Computed values

- Ta2AlC (P63/mmc), Pd migration by the vacancy mechanism, on Al's site, paired with a vacancy of Al: PBEsol on r2SCAN geometries (remark: not checked against measurements; activation energies built on it missed their lab check) activation energy for migration within the (001) plane 0.70 eV, maximum saddle-point energy of the dopant-moving jumps, with the lowest dopant–vacancy pair as zero 0.70 eV